Calculated properties

When N diffusion in bulk hcp Ti is calculated with PBEsol (remark: the same calculation in r2SCAN missed its lab check), the activation energy for diffusion (including any defect formation energy) is 2.39 eV.

When W self-diffusion along the coincidence interface of W(001) with TiN(001) (matched at 8:9 surface cells, rotated by 45°, TiN strained by -0.2% and -0.2%) is calculated with RPBE (remark: the same calculation in r2SCAN missed its lab check; an idealized interface), the sum of migration energy along [010] and any defect formation energy is 3.04 eV and the sum of migration energy along [-100] and any defect formation energy is 3.04 eV.

When Re diffusion along the Σ11 [1-10] symmetric tilt boundary with a (113) boundary plane in fcc Ir is calculated with RPBE (remark: the same calculation in r2SCAN missed its lab check), the sum of migration energy along [1-10] and any defect formation energy is 2.89 eV and the sum of migration energy along [33-2] and any defect formation energy is 4.35 eV.

We ran RPBE on Si diffusion in bulk Mo (remark: the same calculation in r2SCAN missed its lab check) and found that its activation energy for diffusion (including any defect formation energy) is 3.79 eV.